ordered Hg0.75Zn0.25S0.75Se0.25 (Pm, No. 6) | HSE06 | mean bond length at the Hg site for 4-fold coordination 2.582 Å
YSeF (P63mc, No. 186) | GGA-PBEsol | C13 45.84 GPa | C33 148.7 GPa | C44 18.09 GPa | Voigt-Reuss-Hill Poisson ratio ν_VRH 0.333 | longitudinal sound velocity vl (polycrystalline) 4.722 km s⁻¹ | isotropic aggregate VS 2.364 km s⁻¹
Pb2ZnBeSbPAs2 (P1, No. 1) | HSE06 | enthalpy of mixing ΔH_mix from the P1 end members BeZnPb2P2As2 and BeZnPb2Sb2As2 12.99 meV atom⁻¹
ZnK2RbCsSb2 (R3m, No. 160) | GGA-PBEsol | orientationally averaged effective hole mass (harmonic average) 1.284 m_e | G_VRH 3.98 GPa | E_Hill 10.79 GPa | C11 20.52 GPa | C12 7.39 GPa
CrV3Ta2 (R-3m, No. 166) | MACE-MPA-0 (machine-learned potential) | volume 15.0 A^3/atom
NbZr2C2 (C2/c, No. 15) | r²SCAN | average DOS within approximately ±0.2 eV of the Fermi level 0.396 states/eV per atom
PtCoMoTa (P-1, No. 2) | LDA | average DOS within approximately ±0.4 eV of the Fermi level 0.767 states/eV per atom
MgZr2ScN (P4/mmm, No. 123), (001) in-plane biaxial strain of +2.4% | MGGAC | calculated band gap 0.00 eV
MgInF6 (Fm-3m) | HSE06 | calculated band gap 0.00 eV
In3GaBi4 (P-43m) | r²SCAN | min. optical phonon freq. at Γ (imag. as negative) 23.37 cm⁻¹
CsRbLiRhBr6 (P3m1) | r²SCAN (remark: without LO-TO splitting) | maximum zone-center phonon frequency (no LO-TO splitting) 286 cm⁻¹
TaHfC2 (Pmmn, No. 59) | GGA-PBEsol | compression modulus 296 GPa